When scandium tantalate (C2/c) is calculated with M08-SO, the calculated energy gap is 8.71 eV.
We ran r2SCAN on Pd₈TeS (P-4) (-0.8% biaxial strain parallel to (001)) and found that its electronic density of states near the Fermi level (within about 0.2 eV) is 0.455 states/eV per atom, its strain-induced change in total energy is 0.816 meV per atom and its mean in-plane stress σ_∥ (positive = tensile) is -0.982 GPa.
We ran r2SCAN on Hf₂ZrTiN₂ (Amm2) and found that its V/N is 14.8 A^3/atom.
When BeCdZn2S4 (R3m) (+1.5% biaxial strain in the (0001) plane) is calculated with r2SCAN, the calculated energy gap is 2.31 eV.
We ran r2SCAN on Ag₂As (P4/nmm) and found that its ΔE_f is 0.13 eV per atom.
We ran r2SCAN on α-tin (Fd-3m) ((111)-plane biaxial strain: +2%, cell clamped out of plane) and found that its mean nearest-neighbor separation is 2.868 Å, its shortest Sn–neighbor distance in the first coordination shell is 2.868 Å and its longest Sn–neighbour distance in the first coordination sphere is 2.887 Å.
We ran r2SCAN on GaAl₃N₄ (R3m) and found that its V/N is 10.7 A^3/atom.
When barium aluminum niobate (Fm-3m) is calculated with vdW-DF3-opt1, the ν_H is 0.245, the longitudinal wave velocity of the polycrystalline aggregate is 6.971 km s⁻¹, the shear sound speed (polycrystalline) is 4.049 km s⁻¹ and the elastic Debye temperature θ_D is 574.3 K.
We ran MACE-MPA-0 (machine-learned potential) on BaIrSnO₆ (P312) (cell parameters taken from BaIrGeO₆) (remark: without LO-TO splitting) and found that its highest-frequency Γ mode without LO–TO splitting is 668 cm-1.
When GaAl₄P₂As₃ (I-4m2) (-0.75% [110] uniaxial strain) is calculated with r2SCAN (remark: without LO-TO splitting), the highest-frequency Γ mode without LO–TO splitting is 442 cm-1.
We ran PBEsol on BaIrSiO₆ (P312) and found that its net magnetic moment μ is 0.14 μB per atom.
We ran DD-r2SCANH+SOC on BaAl₂Se₂Te₂ (Cccm) (+2% [100] uniaxial strain) and found that its calculated lowest direct bandgap is 3.926 eV.
We ran PET-OMat-S (machine-learned potential) on NbNi3 (Pmmn) (+1.6% biaxial strain in the (010) plane) and found that its frequency of the lowest Γ-point optical mode (negative values denote imaginary frequencies) is 121.5 cm-1.
We ran PBEsol+D3 on LiLaTe₂ (R-3m) and found that its ΔE_f is -1.38 eV per atom.
When InGa₂P₂Sb (Imm2) (-2.25% [010] uniaxial strain) is calculated with HSE06, the lattice parameter along the a axis is 4.095 Å, the lattice constant b is 4.037 Å, the c-axis length is 17.75 Å, the crystallographic density D_x is 4.957 g/cc, the mean nearest-neighbor separation is 2.463 Å and the shortest Ga–neighbor distance in the first coordination shell is 2.409 Å.
We ran PBEsol on Cd₃HgZn₂Se₆ (Cm) and found that its ΔE_f is -0.52 eV per atom.